| formula | space group | system | method | remark | result |
|---|---|---|---|---|---|
| Ti₅Si₃O | P6₃/mcm | - | HSE06 | - | c33 344.3 GPa; c44 128.7 GPa; VRH Poisson's ratio 0.209 |
| YRuSi | P4/nmm | neutral Y-on-Ru antisite, 24-atom cell | HSE06 | - | electronic DOS in a window of about ±0.4 eV centered on the Fermi energy 0.461 states/eV per atom |
| MgHf₂Ni₄Al | P-3m1 | - | LDA | doubtful: it includes the strain energy of another functional's geometry | formation enthalpy -0.50 eV/atom |
| ordered Cd₀.₂Zn₀.₈S₀.₄Te₀.₆ | Cm | (010) facet, 4.2 Å thin film | HISS | - | electron affinity χ 2.81 eV |
| rock-salt NbC | Fm-3m | In dopant on a Nb site (In_Nb), substitution level 1/16 | MACE-MPA-0 (machine-learned potential) | - | energy of substitution 4.63 eV |
| ordered KNa₀.₅Li₀.₅Te | P-4m2 | - | r2SCAN | - | electron band mass 0.26 m₀ |
| TaMoIr₂Co₄ | Amm2 | neutral missing Ir atom (v_Ir), supercell size: 32 atoms | r2SCAN | - | mean outward NN displacement Δr around the defect -0.044 angstrom; largest host-atom relaxation distance 0.096 angstrom |
| Ru₃Ir₂Ni | P3m1 | - | PBEsol | - | bulk modulus K 337 GPa |
| AgSnF₆ | P-1 | neutral F self-interstitial (Fᵢ), supercell size: 32 atoms, reference: pure elements | PET-MAD-S 1.6 (machine-learned potential) | - | formation enthalpy 0.36 eV |
| TiMo₂Al₈ | Cm | neutral missing Mo atom (v_Mo) (next to 11 Al and 1 Ti), supercell size: 33 atoms, reference: pure elements | r2SCAN | - | formation enthalpy 2.09 eV |
| MgAu₆ | P4/mmm | neutral missing Au atom (v_Au) (8-fold site), 28-atom cell, Mg-rich growth conditions | MACE-MPA-0 (machine-learned potential) | - | formation enthalpy 0.55 eV |
| Sc₂NiAs | Amm2 | (010) facet, 9.1 Å thin film | r2SCAN | - | average nearest-neighbor distance 2.558 angstrom; film thickness t from the outermost nuclear positions 7.599 angstrom; minimum nearest-neighbour distance 2.458 angstrom |
| Ni₂CuAl₃ | P2₁/m | neutral missing Ni atom (v_Ni) (site 1 of 2), supercell size: 24 atoms, reference: pure elements | TM | doubtful: it includes the strain energy of another functional's geometry | formation enthalpy 1.52 eV |
| ordered HgS₀.₆Se₀.₄ | C2 | (100) facet, 18.9 Å thin film | HISS+SOC | - | electron affinity χ 5.18 eV |
| PrSF | P4/nmm | (100) surface, 5.8 Å film | HSE06 | - | electron affinity χ 3.27 eV |
| Mn₂CrCGe | I4/mcm | (100) facet, 10.4 Å thin film | HSE06 | - | magnetic moment per atom 1.73 μ_B/atom |
| Sr2PdZn | R3m | (11-20) surface, 8.8 Å film | LDA | doubtful: it includes the strain energy of another functional's geometry | surface energy per unit area 0.84 J/m2 |
| LiGaS₂ | I-42d | - | HSE06 | - | absorption edge at α = 10 μm⁻¹ 4.889 eV; optical reflectivity at a wavelength of 589 nm 13.87 %; refractive index at a wavelength of 589 nm 2.187; extinction coefficient κ (λ = 589 nm) 0.000; refractive index at a wavelength of 193 nm 2.832; extinction coefficient κ (λ = 193 nm) 1.057 |
| AuPS₂ | Pm | 2D sheet, number of layers: 1 | MS-PBEl | - | calculated smallest valence-to-conduction band gap at the same k-point 1.289 eV |
| alpha-TeVO₄ | P2₁/c | (001) facet, 18.1 Å thin film | optPBE-vdW | - | largest local spin magnetic moment μ_spin 1.026 μB |
| Ti6CoCu | I4/mmm | - | EAM (force field) | - | bulk modulus K 115 GPa |
| Sr₂Pt₃AgGe₄ | C222 | - | HISS | - | electronic DOS in a window of about ±0.4 eV centered on the Fermi energy 0.339 states/eV per atom |
| Hf2VN3 | P-3m1 | (10-10) surface, 10.8 Å film | HSE06 | doubtful | work function 3.57 eV |
| ordered AlP₀.₂₅As₀.₅Sb₀.₂₅ | Amm2 | neutral antisite P on the Al sublattice (P_Al) (next to 2 As and 2 P), supercell size: 32 atoms | HISS+SOC | - | calculated widest gap in the density of states around EF 0.841 eV; calculated electronic gap between occupied and empty levels 0.841 eV |
| Ni₆InSn | P-6m2 | Pd dopant on a Ni site (Pd_Ni) (site 2 of 2), substitution level 1/18 | LDA | doubtful: it includes the strain energy of another functional's geometry | energy of substitution -0.14 eV |
| CaPt₂AuO₆ | C2/m | C dopant on an O site (C_O) (3-fold site), substitution level 1/18 | PBEsol | - | energy of substitution 3.01 eV |
| Na3PS4 | Pmn21 | - | HSE06 | - | median photon energy hν for optical transitions 8.659 eV |
| antifluorite Mg₂Si | - | Nb dopant on a Mg site (Nb_Mg), 2.5% Nb doping | r2SCAN | - | unit-cell edge length a 6.328 angstrom; average distance from the impurity site to the 4 nearest atoms 2.646 angstrom; per-atom volume change ΔV/V0 -0.491 % |
| MgSn₂O₅ | Cmc2₁ | neutral missing Sn atom (v_Sn) (site 2 of 2), supercell size: 32 atoms | r2SCAN | - | total spin magnetic moment of the cell 2 μB; largest local spin magnetic moment μ_spin 0.572 μB |
| Fe7Co | I4/mmm | Pt substituting for Fe (site 1 of 3), 1 in 28 | LDA | - | electronic DOS in a window of about ±0.4 eV centered on the Fermi energy 1.017 states/eV per atom; near-EF spin polarization 3.88 %; total spin magnetic moment of the cell 68.08 μB; largest local spin magnetic moment μ_spin 2.350 μB |
| Ta7Cr6 | - | (10-11) film, about 8 Å thick, with W for the outermost Cr | vdW-DF-cx | - | work function 4.35 eV |
| CrPd₈ | I4/mmm | (110) facet, 11.6 Å thin film | SOGGA | not the ground state | work function 5.00 eV |